First-principles data

MnAlF5 [Cmcm], spins alternating (001) planes by PBEsol => largest spin moment on one atom 4.477 μB, energy relative to the ferromagnetic start 1.87 meV per Mn atom; vs observed: MnAlF5 (phase not stated): ordered moment = 4.05 μB (for Mn, 1.2 K)